compound	system	theory	remark	net s spin on the atom (in its PAW sphere) [electrons]	net p spin on the atom (in its PAW sphere) [electrons]
amorphous InGaZnO$_{4}$ generated with a cooling rate of 270 K/ps	O atom (neighbours Ga at 1.86 Å (which has 4 O), In at 2.04 Å (3 O), Zn at 2.06 Å (4 O); 2.55 Å from the defect) at an O vacancy holding one H (charge 0; as H on metal; the missing O was bonded to 2 In, 1 Ga and 1 Zn; nearest metals Ga at 1.8 Å, Zn at 1.8 Å, In at 2.3 Å, In at 3.5 Å and In at 3.6 Å)	r2SCAN meta-GGA	a learned potential made the glass; this form is never the stable one in HSE06	0.005	0.091